Task: estimate the r²SCAN result for a (110) slab of barium indium oxide BaIn4O7 (C2/c, monoclinic).
Answer: surface formation energy 0.9 J/m2

Q: What does r²SCAN give for a (321) slab of Ni-Zn-Ga compound Ni5Zn6Ga2 (I-43m, cubic) (spin-restricted)?
A: The surface formation energy is 1.6 J/m2.

Task: estimate the r2SCAN+rVV10 result for the (100) surface of Li3IrPd4Cd4In4 (P4/mmm).
Answer: surface formation energy 1.2 J/m2

Q: What does r²SCAN give for a (411) slab of lanthanum copper nickel oxide LaCu3Ni4O12 (Im-3, cubic)?
A: The surface formation energy is 1.6 J/m2.

Q: What does r²SCAN give for LaTiSbO6(0001) (P312, trigonal) (remark: perhaps lowered by a distortion)?
A: The surface formation energy is 1.2 J/m2.

Q: What does r2SCAN+rVV10 give for a (331) slab of sodium lithium antimonide Na2LiSb (F-43m, cubic)?
A: The surface formation energy is 0.5 J/m2.

Task: estimate the r²SCAN result for LuBiSc2(BO3)4(010) (P1, triclinic).
Answer: surface formation energy 0.9 J/m2

Task: estimate the r²SCAN result for the (100) surface of Be4Sb2Te3 (P-4m2).
Answer: surface formation energy 0.4 J/m2

Task: estimate the r²SCAN result for the (100) surface of Sr4Ti3GeO12 (P4/mnc).
Answer: surface formation energy 1.2 J/m2

Q: What does r²SCAN give for the (111) surface of ZnRh2O4 (Fd-3m)?
A: The surface formation energy is 1.8 J/m2.

Task: estimate the r²SCAN result for BaBeSiO2F4(001) (P2_1/m, monoclinic).
Answer: surface formation energy 0.0 J/m2

Task: estimate the r²SCAN result for the (110) surface of CuTaO3 (Pnma).
Answer: surface formation energy 0.8 J/m2

Q: What does r²SCAN give for K3Na9BiNb3O16(11-20) (R3m, rhombohedral)?
A: The surface formation energy is 0.7 J/m2.

Task: estimate the r²SCAN result for the (0001) surface of VPt2N (R3m).
Answer: surface formation energy 1.4 J/m2

Q: What does r2SCAN+rVV10 give for CuAu-ordered GaSb0.5As0.5(100)?
A: The surface formation energy is 0.7 J/m2.

Task: estimate the r2SCAN+rVV10 result for a (112) slab of magnesium indium tin nitride MgIn2SnN4 (I-4, tetragonal) (remark: may be polar).
Answer: surface formation energy 2.1 J/m2

Task: estimate the r2SCAN+U result for GeVO4(100) (I4_1md, tetragonal).
Answer: surface formation energy 0.8 J/m2

Task: estimate the r²SCAN result for InGa3Sb3As(100) (Pmn2_1, orthorhombic).
Answer: surface formation energy 0.5 J/m2

Q: What does r²SCAN give for ScTiRh2SbTe(210) (P-4m2, tetragonal) (remark: may be polar)?
A: The surface formation energy is 1.5 J/m2.

Task: estimate the r²SCAN result for the (11-20) surface of Ca3V2O8 (R-3c).
Answer: surface formation energy 0.9 J/m2

Q: What does r2SCAN+rVV10 give for a (100) slab of cesium calcium tin bromide Cs2CaSnBr6 (P2_1/c, monoclinic)?
A: The surface formation energy is 0.2 J/m2.

Task: estimate the r2SCAN+U+rVV10 result for Cu2B2O5(01-1) (P-1, triclinic).
Answer: surface formation energy 0.4 J/m2

Q: What does r2SCAN+rVV10 give for the (010) surface of LiHg2InS4 (Pmn21)?
A: The surface formation energy is 0.3 J/m2.

Task: estimate the GGA-PBEsol result for the (102) surface of Cd2ZnBeTe4 (I-4).
Answer: surface formation energy 0.3 J/m2

Task: estimate the r²SCAN result for a (011) slab of gallium tin oxide Ga2SnO4 (Ama2, orthorhombic) (remark: may be polar).
Answer: surface formation energy 1.1 J/m2

Q: What does r²SCAN give for MgSi2C2(10-14) (R-3m, rhombohedral)?
A: The surface formation energy is 1.8 J/m2.

Task: estimate the r2SCAN+rVV10 result for InSn2Se2Br(100) (P2_1/m, monoclinic).
Answer: surface formation energy 0.3 J/m2

Q: What does r²SCAN give for a (110) slab of Fe-Rh-Al compound Fe2RhAl2 (I4/mmm, tetragonal)?
A: The surface formation energy is 2.0 J/m2.

Q: What does r2SCAN+rVV10 give for Ag3TaTe2Se2(110) (F-43m, cubic)?
A: The surface formation energy is 0.4 J/m2.

Q: What does r2SCAN+rVV10 give for Sb4As2Se3(20-3) (C2/m, monoclinic)?
A: The surface formation energy is 0.3 J/m2.

Task: estimate the r2SCAN+rVV10 result for Ba2LaTh2Sb3S2(001) (I4/mmm, tetragonal).
Answer: surface formation energy 0.4 J/m2

Q: What does r2SCAN+rVV10 give for HgCd3TeSe3(10-14) (R3m, rhombohedral)?
A: The surface formation energy is 0.5 J/m2.